Simulation summary

ZrTiNbN₃ (Imm2, #44), neutral Zr vacancy, cell size N_atoms = 30
functional: DFT (PBEsol)
mean outward shift of the defect site's first shell of neighbours: 0.019 Å
largest shift of a host atom: 0.175 Å

rock salt NaBr (Fm-3m, #225)
functional: DFT (PBEsol)
bulk modulus: 22 GPa
measured: bulk modulus = 19.9 GPa (rocksalt, 293 K)